Simulation summary

formula & symmetry & case & theory & result & experiment \\
\hline
ordered Sb₂Te₀.₅Se₂.₅ & C2/m & - & evGW0 from r2SCAN & smallest direct gap from eigenvalue self-consistent GW0 0.39 eV & - \\
hexagonal Ge₂Sb₂Te₅ & - & - & r2SCAN+rVV10 & density ρ 6.32 g cm⁻³; E_hull (compound itself excluded from the hull) 20 meV/atom; cohesion energy 3.00 eV per atom & density = 6.441 g/cm³ (trigonal, X-ray density) \\
TiAlLaCaO₆ & Pc & (010) facet & r²SCAN & surface energy γ 1.44 J/m^2 & - \\
indium gallium aluminum telluride InGaAl₄Te₆ & Cm & - & HSE06+D3 & net magnetic moment μ 0.00 μB/atom & - \\